Simulation summary

crystal; case; theory; remark; E(+2/+1) − E_V, with E_V of amorphous Hf₀.₅Zr₀.₅O₂ [eV]; E(+1/0) − E_V, with E_V of amorphous Hf₀.₅Zr₀.₅O₂ [eV]; E(0/-1) − E_V, with E_V of amorphous Hf₀.₅Zr₀.₅O₂ [eV]
interstitial O near the interface of amorphous Hf0.5Zr0.5O2 on amorphous SiO2; 5.8 Å into the amorphous Hf0.5Zr0.5O2 from interface 2, bonded to 2 O at charge +2, bonded to 1 Hf + 2 Zr at charge -2; HISS; "one site in one model; a metastable level in HSE06; its depth differs with its charge; the same calculation in HSE06 missed its lab check"; 1.95; 1.35; 3.11